DFT results

zinc-blende InP, C–O complex (C_P–O_P), charge 0; r2SCAN; Bader charge of In (one atom 1.7 Å from the defect's centre): 0.88 e; Bader charge of In (mean over 2 atoms 3.0 Å from the defect's centre): 0.99 e; Bader charge of In (mean over 2 atoms 3.1 Å from the defect's centre): 0.90 e; Bader charge of P (mean over 2 atoms 3.4 Å from the defect's centre): -0.83 e; Bader charge of In (one atom 4.1 Å from the defect's centre): 1.01 e; Bader charge of In (one atom 4.3 Å from the defect's centre): 0.88 e
In interstitial in a-Zr41Si11N48, relaxed from the largest voids, mean over sites; r2SCAN (remark: a learned potential made the glass); Bader charge of In (at the easiest hop's saddle): -0.04 e; Bader volume of In (at the easiest hop's saddle): 24.2 Å³; magnetic moment of In (at the easiest hop's saddle): 0 μB; distance from In to its nearest atom (at the easiest hop's saddle): 2.37 Å
Ni3Si [Pm-3m, cubic], vacancy-assisted In migration, starting from In on Ni's site and a vacancy of Ni, whose lowest pair has In moved to Si's site; r2SCAN; Bader charge of In (at the transition state): 0.50 e; magnetic moment of In (at the transition state): 0 μB; relaxation volume (at the transition state): 9.2 Å³; shortest In-Ni distance (at the transition state): 2.48 Å; shortest In-Si distance (at the transition state): 2.68 Å
TiSi2 [Cmcm], In migration by the vacancy mechanism, on Si's site, paired with a vacancy of Si, axes a < c < b; r2SCAN; Bader charge of In (at the transition state): -0.01 e; magnetic moment of In (at the transition state): 0 μB; relaxation volume (at the transition state): 4.9 Å³; shortest In-Si distance (at the transition state): 2.59 Å; shortest In-Ti distance (at the transition state): 2.73 Å
an extra In atom in amorphous Ta39Al14N47, relaxed from the largest voids, mean over sites; r2SCAN (remark: a learned potential made the glass); Bader charge of In (at the easiest hop's saddle): 0.11 e; Bader volume of In (at the easiest hop's saddle): 19.9 Å³; magnetic moment of In (at the easiest hop's saddle): 0 μB; distance from In to its nearest atom (at the easiest hop's saddle): 2.24 Å
bare bixbyite In2O3(111), surface In atom (bonded to 5 O, and to I of the adsorbate; 0.8 Å below the adsorbate-free surface's top heavy atom) beside reacted SiH2I2 (split into H2ISi (on O) and I (on In)), coverage 0.56 per nm²; r2SCAN on r2SCAN+rVV10 geometries (remark: other products may be lower); Bader charge of In (ground state): 1.86 e; Bader charge of In (with the core hole, counting its charge): 2.25 e
In interstitial in a-Zr2Al2O7, charge +3, mean over cells; r2SCAN (remark: a learned potential made the glass); Bader charge of In (at the transition state of migration): 1.96 e; net spin moment (at the transition state of migration): 0.0 μB; distance from In to its nearest atom (at the transition state of migration): 1.98 Å; strain energy of the glass (at the transition state of migration): 8.76 eV
an extra In atom in amorphous Ru72B28, relaxed from the largest voids, mean over sites; r2SCAN (remark: a learned potential made the glass); Bader charge of In (at the easiest hop's saddle): 0.64 e; Bader volume of In (at the easiest hop's saddle): 14.4 Å³; magnetic moment of In (at the easiest hop's saddle): 0 μB; distance from In to its nearest atom (at the easiest hop's saddle): 2.48 Å
B2Zr [P6/mmm, hexagonal], vacancy-assisted In migration, on Zr's site, paired with a vacancy of Zr; r2SCAN; Bader charge of In (in the lowest state): 1.09 e; magnetic moment of In (in the lowest state): 0 μB; relaxation volume (in the lowest state): -1.8 Å³; shortest In-B distance (in the lowest state): 2.47 Å; shortest In-Zr distance (in the lowest state): 3.03 Å
N3Ta4 [I4/mmm, tetragonal], In interstitial migration, vacancy-ordered rock-salt structure; r2SCAN; Bader charge of In (in the lowest state): -0.69 e; magnetic moment of In (in the lowest state): 0 μB; relaxation volume (in the lowest state): 21.1 Å³; shortest In-Ta distance (in the lowest state): 2.48 Å; shortest In-N distance (in the lowest state): 3.00 Å
an extra In atom in densified amorphous SiO2, charge +2, mean over cells' lowest sites; r2SCAN (remark: the glass is a bond-switching model); Bader charge of In: 1.51 e; net spin moment: 1 μB
In_Ta substitutional defect in amorphous TaC, mean over sites; r2SCAN (remark: a learned potential made the glass); Bader charge of In: 0.84 e; Bader volume of In: 15.5 Å³; magnetic moment of In: 0 μB; distance from In to its nearest atom: 2.32 Å